{"compound": "Hf2Te11", "space_group": "C2/m, No. 12", "system": "scheme: MBD-FI, parts: layers", "method": "HSE06 without dispersion (on r2SCAN+D4's structures)", "E_exf (HSE06, no dispersion) [meV Å⁻²]": 0.1}
{"compound": "LiSSbSe", "space_group": "Pnma, No. 62", "system": "scheme: MBD-FI, parts: layers", "method": "HSE06 without dispersion (on r2SCAN+rVV10's structures)", "E_exf (HSE06, no dispersion) [meV Å⁻²]": 25.1}
{"compound": "TaS3", "space_group": "P21/m", "system": "scheme: MBD-FI, parts: layers", "method": "HSE06 without dispersion (on r2SCAN+rVV10's structures)", "E_exf (HSE06, no dispersion) [meV Å⁻²]": -1.7}
{"compound": "MnI2", "space_group": "P-3m1", "system": "scheme: MBD-FI, parts: layers", "method": "HSE06 without dispersion (on r2SCAN+rVV10's structures)", "E_exf (HSE06, no dispersion) [meV Å⁻²]": -1.3}